DFT results

CdSe:In (wurtzite, P6₃mc) with In replacing 2.78% of the Cd atoms (4.9×10²⁰ cm⁻³), uncharged dopants in a regular array, lattice held at its r2SCAN+rVV10 size and shape before doping, 3m symmetry at the dopant | r²SCAN (remark: not checked against measurements) | mean NN distance dNN of In: 2.631 Å | minimum nearest-neighbour distance of In: 2.630 Å | length of the longest bond between indium and its nearest neighbours: 2.636 Å | off-site displacement of the indium atom: 0.00 Å | avg. NN bond length of the replaced host atom (undoped): 2.642 Å